Computed values

DFT (r2SCAN) run on ThZn2 (P6/mmm, hexagonal) finished: magnetization M = 0.00 μ_B/atom
r²SCAN+rVV10 run on MoTeO5 (C2, monoclinic) finished: magnetization M = 0.00 μ_B/atom
DFT (r2SCAN) run on LiSiBO4 (I-4, tetragonal) finished: magnetization M = 0.00 μ_B/atom
r²SCAN+rVV10 run on RbTlPt3Se4 (Cm) finished: magnetization M = 0.00 μ_B/atom